DFT results

Within PET-OMat-S (machine-learned potential), Ta3W2Mo [P3m1] is found to have a lowest Γ-point phonon frequency excluding acoustic modes (imaginary reported as negative) of 121.8 cm⁻¹. Within DFT (PBEsol), HfTa2MoC3 [R3m] is found to have a lowest Γ-point phonon frequency excluding acoustic modes (imaginary reported as negative) of 66.76 cm⁻¹. Within PET-OMAD-S (machine-learned potential), tetragonal Y3Au2Zn [P4/mmm] is found to have a lowest Γ-point phonon frequency excluding acoustic modes (imaginary reported as negative) of 51.14 cm⁻¹. Within PET-MAD-S 1.6 (machine-learned potential), tetragonal Nb3Ru4Al [P4/mmm] is found to have a lowest Γ-point phonon frequency excluding acoustic modes (imaginary reported as negative) of 67.56 cm⁻¹. Within PET-OMat-S (machine-learned potential), rhombohedral V2Mn3CoSi2 [R3m] is found to have a lowest Γ-point phonon frequency excluding acoustic modes (imaginary reported as negative) of 185.1 cm⁻¹. orthorhombic Hf3Pd2NiGaAl2 [Amm2] was studied in DFT (PBEsol), where its lowest Γ-point phonon frequency excluding acoustic modes (imaginary reported as negative) equals 98.21 cm⁻¹. Within MACE-MPA-0+D3(BJ) (machine-learned potential), triclinic Ca2MoN3 [P-1] is found to have a lowest Γ-point phonon frequency excluding acoustic modes (imaginary reported as negative) of 89.11 cm⁻¹. Within DFT (PBEsol), YMoN3 [P21/m] is found to have a lowest Γ-point phonon frequency excluding acoustic modes (imaginary reported as negative) of 75.29 cm⁻¹.